Simulation summary

We ran DFT-PBEsol on Au3Cu5Sb8 (space group P-3m1) (-1% biaxial strain in the (0001) plane) and found that its volume is 20.2 Å³ per atom.
We ran SevenNet-l3i5 (machine-learned potential) on S<sub>2</sub>Sn (space group No. 122) (remark: doubtful: it relaxed to a cell whose proportions differ from the given one's by over 8%) and found that its volume is 31.4 Å³ per atom.
We ran MACE-MPA-0 (machine-learned potential) on CrS<sub>4</sub>Ta (space group No. 65) (-1.5% uniaxial strain along [010]) and found that its volume is 19.0 Å³ per atom.
We ran PET-OMat-S (machine-learned potential) on Li<sub>2</sub>NbS<sub>6</sub>Ta (space group No. 83) (at 6 GPa) and found that its volume is 18.5 Å³ per atom.